hybrid DFT (HSE06) gives a (110) slab of HfRhPdSn (space group F-43m) (film thickness 4.6 Å) a workfunction of 3.96 eV.
AM05 gives a (100) slab of BaScAu (space group P4/nmm) (film thickness 12.0 Å) a workfunction of 1.35 eV.
HISS predicts that a (110) slab of Sc2IrCo (space group Fm-3m) (film thickness 4.4 Å) (remark: doubtful) has a workfunction of 3.30 eV.
DFT (LDA) predicts that a (001) slab of RuRh2 (space group I4/mmm) (film thickness 22.7 Å) has a workfunction of 5.22 eV.